Task: estimate the HSE06 ΔSCF on r2SCAN+rVV10 geometries result for a Sb atom (in ClHOSb; bonded to O and Cl, and to O of the surface) of the adsorbed product of the step O-SbCl2* + H2O → O-SbCl(OH)* + HCl (earlier: SbCl3 binds at O-H and loses Cl as HCl) on α-cristobalite SiO2(101) with 4.9 single silanols per nm² (coverage 0.61 per nm²) (remark: its lab check passed, but had no case like this; its calibration, in a metal, may not carry over; the product may have lower forms; less sure, as electrons probably drifted into a level that the hole pulls down).
Answer: core-level Sb 3d5/2 binding energy (from the vacuum level of the adsorbate-free surface, calibrated to one measured line) 536.92 eV